DFT results

We ran r²SCAN on substitutional Si on Ru sites at the Σ3 (111)[11̄0] STGB in CsCl-structured RuAl (segregant areal density 3.24 nm^-2) and found that its shortest silicon-ruthenium distance is 2.32 Å, its shortest silicon-aluminum distance is 2.56 Å, its silicon solute charge by Bader partitioning is -0.57 e and its grain boundary expansion relative to the clean boundary, measured along the boundary normal is 0.02 Å.